{"compound": "InSe", "system": "sheet, +2.4% uniaxial strain in its plane, at right angles to a shortest lattice vector", "method": "DFT (r2SCAN)", "computed band gap E_g [eV]": 1.7}
{"compound": "monoclinic C₆Si₅Sn", "space_group": "Cm", "system": "-3% biaxial strain in the (001) plane, other dimensions held", "method": "HSE06@PBE", "computed band gap E_g [eV]": 2.1}
{"compound": "beta-copper monobromide", "space_group": "P6₃mc", "method": "GW (G₀W₀@LDA)", "computed band gap E_g [eV]": 1.3, "experimental value": "CuBr (zinc blende, F-43m): band gap 3.05 eV (298 K)"}
{"compound": "Fe2Rh3In", "space_group": "P-3m1", "system": "+1% biaxial strain in the (11-20) plane, other dimensions held", "method": "DFT-PBEsol", "computed band gap E_g [eV]": 0.0}
{"compound": "trigonal PtS₃SeSn", "space_group": "P3m1", "method": "GW (G₀W₀@PBE)", "remark": "doubtful: the step to a band edge, which was taken from another method's bands, may not hold here", "computed band gap E_g [eV]": 1.1}
{"compound": "bismuth thiobromide", "system": "freestanding sheet", "method": "DFT (r2SCAN)", "computed band gap E_g [eV]": 2.0}
{"compound": "trigonal BaK₂MgO₈P₂", "space_group": "P3̄m1", "system": "-0.5% biaxial strain in the (0001) plane", "method": "HSE06@PBE", "computed band gap E_g [eV]": 7.4}
{"compound": "tetragonal Ge₂Ni₁₁Se₄", "space_group": "P4mm", "system": "+2.4% biaxial strain in the (001) plane", "method": "rev-vdW-DF2", "computed band gap E_g [eV]": 0.0}
{"compound": "GaAlPSb", "space_group": "Pm", "method": "HSE06@PBE", "computed band gap E_g [eV]": 0.8}
{"compound": "orthorhombic magnesium silicon nitride", "space_group": "Pna2₁", "system": "+3% biaxial strain in the (010) plane, other dimensions held", "method": "HSE06@PBE", "computed band gap E_g [eV]": 4.9, "experimental value": "unstrained MgSiN2 (Pna21): band gap 5.6 eV (X-ray emission and absorption)"}
{"compound": "Ga3AlAs3Sb", "space_group": "Pm", "method": "DFT-PBEsol", "computed band gap E_g [eV]": 0.0}
{"compound": "tetragonal Cs₃HI₂", "space_group": "P4/mmm", "method": "HSE06@PBE", "computed band gap E_g [eV]": 3.9}